{"formula": "PbFBr", "case": "sheet", "xc": "DFT-HSE06", "mean distance to the nearest neighbour [Å]": 2.757, "height between the outermost atoms [Å]": 5.737, "lattice constant a [Å]": 4.082, "mean distance from the Br site to its 8 nearest neighbours [Å]": 3.355}
{"formula": "Ta2CoIrGe2", "sg": "Pmc21", "case": "+1.2% biaxial strain in the (100) plane", "xc": "DFT-r2SCAN", "remark": "doubtful: the average over energy may be far from the value at the Fermi level itself, and can even change the other way", "density of states within about 0.4 eV of the Fermi level [states/eV per atom]": 0.381}
{"formula": "Na2SiMoN4", "sg": "I-4", "case": "+4.5% biaxial strain in the (001) plane", "xc": "DFT-PBEsol", "mean electron effective mass [m_e]": 1.04}
{"formula": "PtLi", "sg": "Pmmn", "case": "same cell size and shape as PtPd", "xc": "SCAN+rVV10", "density of states within about 0.2 eV of the Fermi level [states/eV per atom]": 0.596, "mean Fermi velocity [10⁵ m/s]": 4.217}
{"formula": "In₂Al₅P₃Sb₄", "sg": "R3m", "xc": "PET-OMat-S (machine-learned potential)", "remark": "without LO-TO splitting", "highest zone-center phonon frequency [cm-1]": 416}
{"formula": "LaOsAl₄", "sg": "Pmma", "case": "(010)-plane biaxial strain: -1.2%", "xc": "DFT-HSE06", "density of states within about 0.4 eV of the Fermi level [states/eV per atom]": 0.321}
{"formula": "CuNbO₃", "sg": "C2/m", "case": "+4.5% axial strain in the [100] direction", "xc": "DFT-PBEsol", "energy relative to the unstrained cell [meV/atom]": 5.563, "uniaxial stress, positive in tension [GPa]": 3.246}
{"formula": "Fr₃HBr₂", "sg": "P3̄m1", "xc": "DFT-r2SCAN", "computed smallest direct gap [eV]": 3.302}